1. beta-Si3N4, defect pair of a P atom occupying a Si lattice site and an O atom occupying a N lattice site, charge -1, spin 1/2, on the N site with 3 Si at a mean 1.73 Å, about C1 symmetry, nucleus: Si with 4 N at 1.72 to 1.74 Å, 2.58 Å from the atom with the most spin: PBEsol on HSE06 geometries (remark: this charge is never the stable one) ∫(ρ↑ − ρ↓) dV over the atom's Voronoi cell 0.047 electrons